Simulation summary

With r2SCAN+rVV10, we obtain for a neutral Na vacancy (site 1 of 4) in Na4CoO4 (space group No. 2) (36-atom cell, from the pure elements) (remark: not the ground state; doubtful: it includes the strain energy of another functional's geometry) a defect formation energy of 3.5 eV.

With r2SCAN+rVV10, we obtain for a Pt-for-Si substitution in wadsleyite (magnesium orthosilicate) (1 in 8) a net spin moment of the cell of 2 μB and a largest spin moment on one atom of 0.814 μB.

Calculations on the (11-20) surface of InAlAsSb (space group R3m) (8.6 Å film) with HISS yield an electron affinity of 3.8 eV.

Calculations on Ag4Mn3Te8 (space group No. 166) with HSE06 hybrid DFT yield a largest spin moment on one atom of 4.329 μB.

With MS1, we obtain for a neutral Pd vacancy (site 3 of 4) in HfPd9Sn2 (space group P4/mmm) (24-atom cell) a density of states within about 0.4 eV of the Fermi level of 0.287 states/eV per atom.

Calculations on a Br-for-S substitution (next to 1 Mg and 3 Y) in Mg2Y3CrS8 (space group No. 166) (1 in 16) with TASK yield a net spin moment of the cell of 6.983 μB and a largest spin moment on one atom of 3.684 μB.

With DFT (PBEsol), we obtain for Cs3La3TeS5 (space group No. 8) (remark: doubtful) a hole mass (harmonic mean over directions) of 0.817 m_e.

Calculations on Y2AgSe (space group Cmcm) with DFT (PBEsol) yield a volume of 24 Å³ per atom.